According to DFT-PBEsol, Ru$_{2}$Pt$_{3}$ in R$\bar{3}$m (biaxially strained by +1.6% in the (0001) plane) has a lowest optical phonon at the zone centre (negative if imaginary) of 56.93 cm⁻¹.
According to DFT (LDA), CsInI2 in R-3m has a lowest optical phonon at the zone centre (negative if imaginary) of 47.62 cm⁻¹.
According to rVV10, Ti$_{2}$Sn$_{3}$S$_{4}$Se$_{6}$ in P3m1 has a lowest optical phonon at the zone centre (negative if imaginary) of -79.47 cm⁻¹.
At the DFT-r2SCAN level, Zr$_{3}$SiSe in Cmcm shows a lowest optical phonon at the zone centre (negative if imaginary) of 80.49 cm⁻¹.
At the DFT-PBEsol level, Cs2MgPbTe4 in No. 121 shows a lowest optical phonon at the zone centre (negative if imaginary) of 33.28 cm⁻¹.
At the DFT-PBEsol level, Sc$_{3}$ZnAl$_{2}$ in P4/mmm (biaxially strained by +1.5% in the (110) plane) shows a lowest optical phonon at the zone centre (negative if imaginary) of 114.4 cm⁻¹.
At the PET-OMAD-S (machine-learned potential) level, SrIrGe$_{2}$ in R$\bar{3}$m (biaxially strained by +1.5% in the (0001) plane) shows a lowest optical phonon at the zone centre (negative if imaginary) of 69.95 cm⁻¹.
At the DFT-r2SCAN level, LaAu$_{2}$Al in R$\bar{3}$m shows a lowest optical phonon at the zone centre (negative if imaginary) of 82.06 cm⁻¹.
According to DFT (LDA), In$_{2}$SSe$_{2}$ in R$\bar{3}$m has a lowest optical phonon at the zone centre (negative if imaginary) of -101.5 cm⁻¹.
At the DFT-HSE06 level, Mg$_{2}$NiPd in Fm$\bar{3}$m (constrained to the Mg$_{2}$NiCu lattice) (remark: doubtful: the cells may be in different spin or electronic states, so their differences needn't come from the stated change) shows a lowest optical phonon at the zone centre (negative if imaginary) of 141.7 cm⁻¹.
At the MACE-MPA-0 (machine-learned potential) level, BaBi2O4 in Cmcm shows a lowest optical phonon at the zone centre (negative if imaginary) of -133.6 cm⁻¹.
According to DFT-r2SCAN, ordered Si$_{0.5}$Sn$_{0.5}$ in P6$_{3}$mc (biaxially strained by +2% in the (0001) plane) has a lowest optical phonon at the zone centre (negative if imaginary) of 30.41 cm⁻¹.